Simulation summary

When the etch step *AsH + HF(g) → F (on 1 In) + *AsH-H (HF splitting its H-F bond; once the site has reacted with 1 HF) on clean InAs(110) (cell area 1.57 nm²) is calculated with HSE06-D3(BJ)//r2SCAN+rVV10 (remark: its k-points omit Γ, so the gap may be too wide), the theoretical HOMO–LUMO gap of the thin slab before the step, including surface states is 2.04 eV, the energy of the highest occupied state of the initial slab, referenced to vacuum is -5.81 eV and the E_LUMO (slab, before reaction, vs. vacuum) is -3.77 eV.

We ran HSE06 ΔSCF on r2SCAN+rVV10 geometries on an N atom (bonded to 2 C and Hf, and to Hf of the surface; one of 2 alike) of intact adsorbed Hf(NMe2)4 on (001)-oriented monoclinic HfO2 after surface hydroxylation (7.6 × 10¹⁴ OH/cm² in bridging sites) (coverage = 0.95/nm2) (remark: not checked against measurements; at best metastable, as a reacted form is lower) and found that its N 1s binding energy shift relative to N bonded to 2 C and one Hf in gas-phase TDMAH is -0.27 eV.

We ran rev-vdW-DF2 on Zn(C2H5)2(ads) → Zn(C2H5)(ads) + C2H5(ads) on F-covered Mo(110), initial F coverage 10.7 atoms nm⁻² (supercell area of 1.12 nm²) (remark: this method missed its lab check on clean surfaces' barriers; the layer rearranges into a higher form than its reference, and a lower one may exist; an adsorbed state may be short-lived; the layer has a lower arrangement that the search missed; no saddle, as the path falls straight to the products) and found that its top of the proposed energy profile, referenced to the adsorbed reactant is 0.21 eV.

We ran r2SCAN+rVV10 on a substitutional Pd impurity at the Ge site in cristobalite-like GeSe2 (space group I-42d, No. 122) and found that its QTAIM charge of the Pd atom with the defect in the -1 charge state is 0.23 e, its QTAIM charge of the Pd atom with the defect in the -2 charge state is 0.16 e and its QTAIM charge of the Pd atom with the defect in the -3 charge state is 0.25 e.

When an O atom (bonded to 2 In and 3 Zn; 3.88 Å from the defect) at an O vacancy holding two H (charge 0; as two H on metals; the missing O was bonded to 2 In and 2 Zn; nearest metals Zn at 1.9 Å, In at 2.2 Å, In at 2.5 Å, Zn at 2.7 Å and Zn at 3.6 Å) in amorphous In-Zn oxide (In:Zn = 1:5) is calculated with r2SCAN meta-GGA (remark: such values missed their lab check; a learned potential made the glass), the nuclear quadrupole coupling constant C_Q of ¹⁷O is -1.33 MHz and the quadrupolar asymmetry parameter ηQ is 0.54.

We ran DFT (PBEsol) on the band of the O-H stretch of OH bonded to Ru and Si (one mode per cell) at the reacting site before the step O-Ru(C5H5)* + H2O + H2O → O-Ru(OH)* + CpH + H2O (earlier: RuCp2 binds at O-H and loses Cp as CpH) on α-cristobalite SiO2(101) with 4.9 single silanols per nm² (1.6 nm² cell) (remark: not checked against measurements) and found that its absolute IR intensity A per cell (E-field perpendicular to the surface) is 7.6 km/mol.

When the band of the O-H stretch of weakly hydrogen-bonded OH bonded to two Zn (one mode per cell) at the reacting site after the step O-AlCl2* + H2O → O-AlCl(OH)* + HCl (earlier: AlCl3 monomer binds at O-H and loses Cl as HCl) on amorphous InGaZnO4 with 6.9 OH per nm² (1.2 nm² cell) is calculated with DFT (PBEsol) (remark: one small patch, and a learned potential made the glass; the product may have lower forms), the mean bond distance of the stretching bonds is 0.984 Å.

We ran PBEsol on HSE06 geometries on a defect pair of a substitutional Na impurity at the Mg site and a substitutional N impurity at the O site in B1 MgO (charge +3, spin 1/2, about C1 symmetry, nucleus: Na with 5 O at 2.13 to 2.27 Å and 1 N at 2.31 Å, part of the defect, 2.31 Å from the atom with the most spin) (remark: the isotropic part lacks core polarization) and found that its isotropic hyperfine constant A_iso of ²³Na is -3.55 MHz and its anisotropic HFCC b for Na-23 (A_parallel = a + 2b) is 0.62 MHz.

When an As dangling bond, one As, one Ga and one In backbond, near the Al2O3/In0.5Ga0.5As(001) interface with As-terminated In0.5Ga0.5As (1.4 Å into the In0.5Ga0.5As from interface 2, the lower As-terminated (001) face of In0.5Ga0.5As against Al2O3, total charge 0, reaction: among the atoms of As-H + HCl, a step that breaks As-H, As-H and Ga-As and forms As-As and H-H) is calculated with HISS (remark: one path at one site in one model; not checked against measurements), the energy of the reaction's starting structure, taking the isolated uncharged passivated site plus HCl in vacuum as zero is -0.70 eV and the energy of the final configuration relative to an isolated uncharged passivated centre and one HCl molecule in vacuum is 0.56 eV.

We ran rev-vdW-DF2//r2SCAN+rVV10 on the etch step (*N)2(*NH)SiF + HF(g) + H2O(g) → (*N)(*NH)SiF2 + *NH + H2O(g) (HF breaking the Si-N back bond (to *N), with H2O as the proton's relay) on β-Si3N4(0001) with 6.0 NH2 and 6.0 NH per nm² (1.50 nm² cell) (remark: not checked against measurements; a better way to the gas may need less) and found that its reaction energy of the product desorption step is 0.44 eV.

When a defect pair of an O self-interstitial and a substitutional Ta impurity at the Zr site in monoclinic ZrO2 (space group P21/c, No. 14) (charge 0, spin 1/2, about C1 symmetry, nucleus: Zr with 8 O at 2.05 to 2.39 Å, 2.19 Å from the atom with the most spin) is calculated with DD-PBE0 on HSE06 geometries (remark: this charge is never the stable one; the isotropic part is numerically unsure by about 3 MHz; the isotropic part lacks core polarization), the ⁹¹Zr Fermi contact term A_iso is 11.6 MHz.

When the (V_O + H) complex near the interface of an amorphous Al2O3 layer on SnO(001) (d_int = 2.7 Å (in SnO, from interface #1)) is calculated with HSE06+D3(BJ) (remark: one site in one model; the passivant doesn't stay bonded at the defect; its depth differs with its charge), the total spin magnetisation in charge state +3 is 0.00 Bohr magnetons, the H–O bond length, the shortest bond of the H atom, in charge state +3 is 0.976 Å and the partial charge of the hydrogen atom from intrinsic atomic orbitals, charge state +3 is 0.34 e.

We ran HISS + transition-state theory with a kT/h prefactor on a vacant N site near the interface of Si3N4 on both polar faces of Al0.25Ga0.75N (3.9 Å into the Al0.25Ga0.75N from interface 1, the metal face, (0001), of Al0.25Ga0.75N against Si3N4, total charge +1, reaction: the N vacancy + H2 → 2 H on its cations) (remark: one path at one site in one model; not checked against measurements) and found that its decadic logarithm of the ZPVE-corrected rate constant of the reverse reaction in s⁻¹ at 125 °C is -19.3 and its decadic logarithm of the ZPVE-corrected rate constant of the reverse reaction in s⁻¹ at 400 °C is -5.9.

When a bilayer of GaSe-type GaInS2 (S-Ga-In-S from the bottom) in AbbA CaaC stacking (stacking notation starts at the bottom, capitals mark anions) is calculated with r2SCAN+rVV10, the van der Waals gap (distance between facing atomic planes) is 3.112 Å, the interlayer shear mode (SM) frequency for rigid layers is 14.8 1/cm and the interlayer breathing frequency ωLB in the rigid-layer model is 27.9 1/cm.

When tetragonal (P4mm) BaTiO3(001) sandwiched between short-circuited Al(001) electrodes (16 cation planes thick, ending in TiO2 below and BaO above, fcc Al strained to fit the film, started as one domain, polarized toward the top interface, polarity named as it started, at the interface that the polarization points toward) is calculated with r2SCAN+rVV10 (remark: not checked against measurements; the film split into two opposed domains, so its polarization and field are only means; an electrode reconstructed), the interfacial separation (outermost film cations to first electrode plane) is 2.81 Å, the interface-plane rumpling on the electrode side is 1.01 Å, the Q_Bader/A of the electrode's nearer half is 3.24 e/nm², the mean Bader charge q_Bader of the film's outermost O is -1.58 e and the maximum height of the film's O atoms above its outermost cation plane is 0.53 Å.

We ran harmonic transition-state theory on rev-vdW-DF2 on H2O2* → OOH* + H* on Ir(111) precovered with 7.8 Cl/nm² (supercell area of 1.03 nm²) (remark: this method missed its lab check on clean surfaces' barriers; the layer rearranges into a higher form than its reference, and a lower one may exist; the search may have missed a lower arrangement of the layer; may be too fast, as any rise to the separated fragments isn't counted; a reactant or product has no intact minimum) and found that its log10 of the rate constant of the forward reaction in s⁻¹ at 200 °C is 4.1, its log10 of the rate constant of the forward reaction in s⁻¹ at 300 °C is 5.7, its log10 of the rate constant of the forward reaction in s⁻¹ at 400 °C is 6.8 and its log10 of the reactive sticking probability at 300 °C, assuming no blocking by the layer is -6.5.

We ran LAK on r2SCAN geometries on Ga-site-doped GaN (P63mc, [Hf]/([Hf]+[Ga]) = 2.78%, N_Hf = 1.2×10²¹ cm⁻³) (periodic neutral impurities, r2SCAN lattice of the undoped host, spin-orbit coupling neglected) (remark: not checked against measurements) and found that its height of the Fermi level above the conduction band bottom for rigid-band doping of the pure crystal to the same free-electron density is 1.299 eV and its g(EF) of the undoped host in the rigid-band model at equal electron concentration is 2e+21 per eV per cm³.

We ran transition-state theory on r2SCAN+rVV10 on the reaction S-S + HBr → S-Br + H-S of one molecule with one S-S bond in amorphous GeS2 (at one 2.06 Å bond picked as typical, with the attacked S bonded to 1 S and 1 Ge, and the leaving S to 1 S and 1 Ge at an angle of 102° to the bond) (remark: not checked against measurements; a learned potential made the glass; the highest of 2 saddles; rough, as the saddle's unstable mode wasn't resolved; a higher saddle may lie on the way; no tunnelling or back reaction) and found that its common logarithm of the preexponential factor A in s⁻¹ (T = 900 °C, zero-point contribution included) is 11.0.

When a C atom (bonded to 2 F and C, and to As of the surface) of intact adsorbed hexafluorobutadiene on pristine GaAs(110) (coverage = 0.74/nm2) is calculated with r2SCAN+rVV10, the smallest bond length d(C–F) is 1.37 Å, the longest C–F bond is 1.39 Å, the d(C–C) is 1.49 Å, the interatomic distance of the C-As bond (adsorbate to substrate) is 2.00 Å and the height z (z = 0 at the top heavy atom of the adsorbate-free surface) is 1.2 Å.

We ran r2SCAN on HSE06 geometries on a substitutional Ru impurity at the Ti site in rutile TiO2 (space group P42/mnm, No. 136) (charge +2, spin 1, about C2 symmetry, nucleus: O with 1 Ru at 1.84 Å and 2 Ti at 2.12 to 2.13 Å, 1.84 Å from the atom with the most spin, mean of 2 alike) and found that its ¹⁷O CQ is -2.69 MHz and its net spin within the atom's Voronoi cell is 0.064 electrons.

We ran r2SCAN meta-GGA on an In atom (bonded to 6 O; 3.55 Å from the defect) at interstitial H (charge -1; as H on metal; nearest metals In at 1.9 Å, In at 2.0 Å, In at 2.9 Å, In at 3.3 Å and In at 3.4 Å) in amorphous In2O3 (remark: such values missed their lab check, which had only other elements; a learned potential made the glass; the structure isn't a minimum in HSE06; usually not the lowest form at this charge) and found that its nuclear quadrupole interaction constant C_Q(¹¹⁵In) is 135 MHz and its quadrupolar asymmetry parameter ηQ is 0.64.

We ran LAK on r2SCAN geometries on anatase TiO2:Sb (I41/amd) with Sb_Ti on 6.25% of Ti sites, 1.8×10²¹ cm⁻³ (periodic neutral impurities, r2SCAN lattice of the undoped host, spin-orbit coupling neglected) (remark: not checked against measurements; the Fermi level is uncertain) and found that its εF − εc is 0.421 eV.

When an ordered monolayer of the thiol C10H5F17S (R-SH → RS* + ½ H2, R = 1H,1H,2H,2H-perfluorodecyl) on clean NiAl(110) (grafting density 2.89 molecules/nm², 1 per simulation cell) is calculated with optB88-vdW on rev-vdW-DF2 geometries (remark: this kind of calculation missed its lab check; such changes were mostly too negative; noisy by about 0.05 eV), the work-function modification Δϕ due to the coating is 0.00 eV.

When Ba-Nb co-doped Pbcn HfO2 (6.25 cat.% Ba, 12.5 cat.% Nb) (zero external stress, random alloy modelled by one Hf26Nb4Ba2O64 SQS) is calculated with HSE06 on r2SCAN+rVV10 geometries (remark: not checked against measurements), the total energy difference with respect to the polar Pca2_1 polymorph is -66.0 meV per formula unit.